First-principles data

When neutral Ti on the Nb site (Ti_Nb) in zirconium titanium niobium nitride Zr2Ti3NbN6 in #156 (vs. pure elements, 48 atoms/cell) is calculated with HSE06 (remark: doubtful: it includes the strain energy of another functional's geometry), the E_form is -1.49 eV.